DFT results

Calculations on Ga4As3Bi in #215 (+4.5% [001]/[110] shear strain) with GFN1-xTB (tight binding) yield an elastic strain energy of 4.498 meV/atom and a shear stress of 1.211 GPa.
Calculations on Cu4Cd2HfSnS8 in Amm2 (+0.8% uniaxial strain along [100]) with HSE06 yield a distance from hafnium to the furthest atom in its first coordination sphere of 2.397 Å and an average strain perpendicular to the loading direction of -0.278 %.
With GGA-PBEsol, we obtain for InNi2PdSb in #156 (+3% (0001) biaxial strain) an atomic volume of 16.8 Å^3/atom.
Calculations on TiMn2ZnO6 in #146 (-0.75% (0001) biaxial strain) with GGA-PBEsol yield a total magnetic moment per atom of 0.20 μ_B/atom.
Calculations on In4BPSb4 in #160 with HSE06 yield a near-Fermi-level density of states (DOS, window half-width ≈ 0.2 eV) of 0.096 states/eV per atom.
With HSE06, we obtain for BeSe2 in #205 (P = 2 GPa) an atomic volume of 16.6 Å^3/atom.
Calculations on SrB2S4 in #66 with BEEF-vdW yield a bulk modulus of 42 GPa.
Calculations on nitronium nitrate (N2O5) in #194 (P = 1 GPa) with r²SCAN+D4 yield a calculated E_g^dir of 1.681 eV.